Within HSE06 hybrid DFT, a Ba-on-Zr antisite (BaZr) in K2NiF4-type Ba₂ZrO₄ is found to have a charge-state transition level (0/2-) referenced to the VBM of 1.73 eV and a charge-state transition level (0/2-) under the CBM of 2.88 eV.
A Ca vacancy (VCa) in CaAg₂SiSe₄ (#23) was studied in r2SCAN+rVV10 with HSE06 band edges (remark: Its formation energy is below zero at every Fermi level, so either the crystal takes up this defect in bulk, or a competing phase that would limit it isn't listed), where its charge-state transition level (0/-) referenced to the VBM equals 0.02 eV, its charge-state transition level (0/-) under the CBM equals 0.78 eV, its charge-state transition level (-/2-) referenced to the VBM equals 0.08 eV and its charge-state transition level (-/2-) under the CBM equals 0.73 eV.
Cl at the O position (Cl_O) in LaV₃O₉ (#11) (on the 2e position, fractional coordinates 0.07, 0.25, 0.35) was studied in r2SCAN with HSE06 band edges (remark: further charges may be stable), where its charge-state transition level (+/0) referenced to the VBM equals 2.74 eV and its charge-state transition level (+/0) under the CBM equals 1.47 eV.
A H interstitial defect (Hᵢ) in NbO₂ (#14) was studied in r2SCAN with HSE06 band edges, where its charge-state transition level (+/-) referenced to the VBM equals 0.99 eV and its charge-state transition level (+/-) under the CBM equals 0.19 eV.
Sc at the Al position neighboring a N vacancy (ScAl–VN) in wurtzite AlN (#186) was studied in HSE06 hybrid DFT, where its charge-state transition level (3+/2+) referenced to the VBM equals 0.57 eV, its charge-state transition level (3+/2+) under the CBM equals 5.03 eV, its charge-state transition level (2+/+) referenced to the VBM equals 1.01 eV, its charge-state transition level (2+/+) under the CBM equals 4.59 eV, its charge-state transition level (+/0) referenced to the VBM equals 3.63 eV and its charge-state transition level (+/0) under the CBM equals 1.97 eV.
A La interstitial (Laᵢ) in La₄Al₂O₉ (#14) was studied in DD-RSH-CAM, where its charge-state transition level (3+/2+) referenced to the VBM equals 5.32 eV, its charge-state transition level (3+/2+) under the CBM equals 1.88 eV, its charge-state transition level (2+/+) referenced to the VBM equals 5.82 eV, its charge-state transition level (2+/+) under the CBM equals 1.39 eV, its charge-state transition level (+/0) referenced to the VBM equals 6.26 eV and its charge-state transition level (+/0) under the CBM equals 0.95 eV.
W at the Sb position (WSb) in InSbO₄ (#14) was studied in DD-RSH-CAM, where its charge-state transition level (+/0) referenced to the VBM equals 4.00 eV and its charge-state transition level (+/0) under the CBM equals 0.02 eV.
Within r2SCAN meta-GGA, a N interstitial defect (Nᵢ) in 4H-SiC (#186) (remark: N_i can rearrange into a lower defect) is found to have a charge-state transition level (2+/+) referenced to the VBM of -0.16 eV, a charge-state transition level (+/0) referenced to the VBM of 0.57 eV and a charge-state transition level (0/-) referenced to the VBM of 1.71 eV.
A W-on-Mg antisite (WMg) in cubic double perovskite Ba₂MgWO₆ was studied in HSE06 hybrid DFT, where its charge-state transition level (4+/3+) referenced to the VBM equals 3.40 eV, its charge-state transition level (4+/3+) under the CBM equals 0.92 eV, its charge-state transition level (3+/+) referenced to the VBM equals 3.55 eV and its charge-state transition level (3+/+) under the CBM equals 0.77 eV.
Within HSE06 hybrid DFT, a Rb vacancy (VRb) in RbTmP₄O₁₂ (#14) (remark: further charges may be stable; 4f levels left out) is found to have a charge-state transition level (0/-) referenced to the VBM of 0.65 eV and a charge-state transition level (0/-) under the CBM of 6.93 eV.
Li at the Zn position (LiZn) in Cu₄CdZnSn₂S₈ (#111) was studied in HSE06 hybrid DFT, where its charge-state transition level (0/-) referenced to the VBM equals 0.06 eV and its charge-state transition level (0/-) under the CBM equals 1.07 eV.
Within r2SCAN+rVV10 with HSE06 band edges, a H interstitial defect (Hᵢ) in BiSiTe₃ (#148) is found to have a charge-state transition level (+/-) referenced to the VBM of 0.41 eV and a charge-state transition level (+/-) under the CBM of 0.82 eV.